Computed values

According to r²SCAN, La4AsN2 (Cmcm) has a magnetisation of 0.032 T and a spin polarisation at Fermi level of -16 %.